K$_{4}$In$_{4}$Ta$_{5}$W$_{3}$O$_{24}$ (R3m) was studied in r2SCAN, where its volume equals 14.7 Å³ per atom.